[r²SCAN+U] Ba2MoF8 in C2/m: E_f = -3.56 eV per atom
[DFT (r2SCAN)] Na4RuH6 in R-3c: E_f = -0.35 eV per atom
[r²SCAN+rVV10] Mn2TiSe6 in C2/m: E_f = -0.87 eV per atom
[DFT (r2SCAN)] Cs2Cd(SeO3)2 in R-3m: E_f = -1.40 eV per atom